Calculated properties

* ordered Mg0.75Zn0.25Se (P-43m), temperature: 900, bands: hse06, doping: 19: Boltzmann transport at a constant relaxation time (r2SCAN's bands fitted to HSE06's, with spin-orbit coupling) Seebeck coefficient with 10¹⁹ electrons per cm³ at 900 K from the bands alone -236 μV/K, conductivity mass with 10¹⁹ electrons per cm³ at 900 K 0.22 mₑ, complexity factor with 10¹⁹ electrons per cm³ at 900 K 0.9, peak power factor with electrons at 900 K for 10 fs 8.7 μW/(cm K²), peak power factor with electrons at 900 K for 10 fs along the best axis 8.7 μW/(cm K²), ratio of the best axis's peak power factor with electrons at 900 K to the worst axis's at that doping 1.0
* stannite Cu2HgGeTe4, temperature: 900, bands: hse06, doping: 19: Boltzmann transport at a constant relaxation time (r2SCAN's bands fitted to HSE06's, with spin-orbit coupling) Seebeck coefficient with 10¹⁹ electrons per cm³ at 900 K from the bands alone -191 μV/K, conductivity mass with 10¹⁹ electrons per cm³ at 900 K 0.20 mₑ, complexity factor with 10¹⁹ electrons per cm³ at 900 K 2.1, peak power factor with electrons at 900 K for 10 fs 20.1 μW/(cm K²), peak power factor with electrons at 900 K for 10 fs along the best axis 21.7 μW/(cm K²), ratio of the best axis's peak power factor with electrons at 900 K to the worst axis's at that doping 1.3
* ZnBeSe2 (I-42d), temperature: 900, bands: hse06, doping: 19: Boltzmann transport at a constant relaxation time (r2SCAN's bands fitted to HSE06's, with spin-orbit coupling) Seebeck coefficient with 10¹⁹ electrons per cm³ at 900 K from the bands alone -400 μV/K, conductivity mass with 10¹⁹ electrons per cm³ at 900 K 0.41 mₑ, complexity factor with 10¹⁹ electrons per cm³ at 900 K 2.4, peak power factor with electrons at 900 K for 10 fs 52.4 μW/(cm K²), peak power factor with electrons at 900 K for 10 fs along the best axis 60.3 μW/(cm K²), ratio of the best axis's peak power factor with electrons at 900 K to the worst axis's at that doping 1.8
* antifluorite Mg2Si, temperature: 900, bands: hse06, doping: 19: Boltzmann transport at a constant relaxation time (r2SCAN's bands fitted to HSE06's, with spin-orbit coupling) Seebeck coefficient with 10¹⁹ electrons per cm³ at 900 K from the bands alone -309 μV/K, conductivity mass with 10¹⁹ electrons per cm³ at 900 K 0.32 mₑ, complexity factor with 10¹⁹ electrons per cm³ at 900 K 4.4, peak power factor with electrons at 900 K for 10 fs 99.3 μW/(cm K²), peak power factor with electrons at 900 K for 10 fs along the best axis 99.3 μW/(cm K²), ratio of the best axis's peak power factor with electrons at 900 K to the worst axis's at that doping 1.0
* Li2SrSiO4 (P3121), temperature: 900, bands: hse06, doping: 19: Boltzmann transport at a constant relaxation time (r2SCAN's bands fitted to HSE06's, with spin-orbit coupling) Seebeck coefficient with 10¹⁹ electrons per cm³ at 900 K from the bands alone -382 μV/K, conductivity mass with 10¹⁹ electrons per cm³ at 900 K 0.70 mₑ, complexity factor with 10¹⁹ electrons per cm³ at 900 K 0.9, peak power factor with electrons at 900 K for 10 fs 15.7 μW/(cm K²), peak power factor with electrons at 900 K for 10 fs along the best axis 16.5 μW/(cm K²), ratio of the best axis's peak power factor with electrons at 900 K to the worst axis's at that doping 1.2
* Zn4(P2S6)3 (C2/m), temperature: 900, bands: hse06, doping: 19: Boltzmann transport at a constant relaxation time (r2SCAN's bands fitted to HSE06's, with spin-orbit coupling) Seebeck coefficient with 10¹⁹ electrons per cm³ at 900 K from the bands alone -486 μV/K, conductivity mass with 10¹⁹ electrons per cm³ at 900 K 4.57 mₑ, complexity factor with 10¹⁹ electrons per cm³ at 900 K 0.2, peak power factor with electrons at 900 K for 10 fs 5.9 μW/(cm K²), peak power factor with electrons at 900 K for 10 fs along the best axis 11.2 μW/(cm K²), ratio of the best axis's peak power factor with electrons at 900 K to the worst axis's at that doping 8.9
* Zn5Te4S (Imm2), temperature: 900, bands: hse06, doping: 19: Boltzmann transport at a constant relaxation time (r2SCAN's bands fitted to HSE06's, with spin-orbit coupling) Seebeck coefficient with 10¹⁹ electrons per cm³ at 900 K from the bands alone -223 μV/K, conductivity mass with 10¹⁹ electrons per cm³ at 900 K 0.22 mₑ, complexity factor with 10¹⁹ electrons per cm³ at 900 K 0.8, peak power factor with electrons at 900 K for 10 fs 11.3 μW/(cm K²), peak power factor with electrons at 900 K for 10 fs along the best axis 53.5 μW/(cm K²), ratio of the best axis's peak power factor with electrons at 900 K to the worst axis's at that doping 53.4
* ilmenite-type CuVO3 (R-3), temperature: 900, bands: hse06, doping: 19: Boltzmann transport at a constant relaxation time (r2SCAN's bands fitted to HSE06's, with spin-orbit coupling) Seebeck coefficient with 10¹⁹ electrons per cm³ at 900 K from the bands alone -663 μV/K, conductivity mass with 10¹⁹ electrons per cm³ at 900 K 4.37 mₑ, complexity factor with 10¹⁹ electrons per cm³ at 900 K 1.6, peak power factor with electrons at 900 K for 10 fs 44.8 μW/(cm K²), peak power factor with electrons at 900 K for 10 fs along the best axis 55.4 μW/(cm K²), ratio of the best axis's peak power factor with electrons at 900 K to the worst axis's at that doping 2.4